Calculated properties

1. niobium tungsten selenide NbWSe4, 2D sheet: WC D(E) averaged from about 0.4 eV below to about 0.4 eV above EF 0.503 states/eV per atom
2. rhombohedral titanium oxide Ti2O3 (space group R-3c), (0001) surface plane, slab thickness = 4.6 Å: r2SCAN D(E) averaged from about 0.2 eV below to about 0.2 eV above EF 0.658 states/eV per atom